Calculated properties

At the DFT (PBE) level, RhPt (R-3m) shows a heat of formation of 0.00 eV per atom.

According to r2SCAN meta-GGA, SnBiSbTe4 (#160) (remark: doubtful: it includes the strain energy of another functional's geometry) has a heat of formation of -0.22 eV per atom.